[HSE06-D3//r2SCAN+rVV10] BuSH adsorbed on Si(100)-(2×1), with one Cl on each dimer atom, coverage 0.85 per nm², intact (remark: not checked against measurements): adsorption energy (negative if bound) = -0.39 eV
[HSE06] F_O in amorphous In-Ga-Zn-O (In:Ga:Zn = 3:1:1), at an O site originally bonded to In at 2.06 Å, In at 2.06 Å, In at 2.17 Å (remark: a learned potential made the glass; not checked against measurements; one site in one model): reaction energy of filling the O vacancy (negative if favourable) (from ½F2, charge 0 when empty and +1 when filled, Fermi level at the conduction band minimum) = -3.89 eV, reaction energy of filling the O vacancy (negative if favourable) (from ½F2, charge +2 when empty and +1 when filled, Fermi level at the conduction band minimum) = -4.44 eV
[r2SCAN+rVV10] am-InGaZnO4 with a surface OH concentration of 6.9 per nm², surface O atom (bonded to H and In, and to Al of the adsorbate; donating an H bond to O; 2.0 Å below the adsorbate-free surface's top heavy atom) beside the adsorbed product of the step O-H* + O-AlMe2* → (O)2AlMe* + CH4 (earlier: AlMe3 monomer binds at O-H and loses Me as CH4), coverage 0.86 per nm² (remark: one small patch, and a learned potential made the glass; the surface is metastable, as it has a lower form; the product may have lower forms): bond length O-H = 0.99 Å, bond length O-In = 2.31 Å, bond length O-Al (to the adsorbate) = 1.83 Å, hydrogen-bond length from H to its acceptor (donated to O) = 1.71 Å
[r2SCAN + T-matrix] 4H-carborundum, Y at the C position, 4H polytype, quasi-cubic (k) C site, charge +3, Y relaxed off the site, like an interstitial beside a vacancy (remark: not checked against measurements; the defect's scattering is probably a little low; a weak resonance can come from the cell's size): resonant phonon-scattering frequency = 3.8 THz
[r2SCAN+rVV10//rev-vdW-DF2] COOH adsorbed on Ni-terminated δ-Ni2Si(100) (axes b < a < c) (remark: the same calculation in rev-vdW-DF2 missed its lab check): formation energy (against H2O(g), CH4(g) and H2(g)) = 1.33 eV
[RPBE] single Rh adatom on Rh(111) at an O coverage of 0.25 ML (remark: not checked against measurements; the added element's arrangement is assumed): hopping diffusion barrier in the easiest direction = 0.419 eV
[r2SCAN+rVV10] amorphous HfO2 film surface with an areal OH density of 6.7/nm², reaction MoCl5 → MoCl4* + Cl* at a full inhibitor layer of (dimethylamino)trimethylsilane (bound by SiMe3(NMe2) + H* → SiC3H9* + C2H7N; 2.5 per nm²), less one molecule per cell,, 1.19 nm² cell (remark: not checked against measurements; one patch of a glass that a learned potential made): transition-state energy (relative to the separated reactants) = -0.48 eV, activation barrier (from the adsorbed state) = 1.76 eV, shift of the transition-state energy by the inhibitor (inhibited less uninhibited surface, each at its best site) = 2.10 eV, reaction energy (from the separated reactants to the adsorbed products) = -1.08 eV
[HISS] cubic Y2O3 [Ia-3], vacancy of O, net spin 1 μB at charge +1 and 0 μB at charge 0 (remark: the host also self-traps holes; such values missed their lab check): vertical emission energy if radiative (hole capture at charge 0) = 3.99 eV, vertical photoionization energy (hole release from charge +1) = 5.62 eV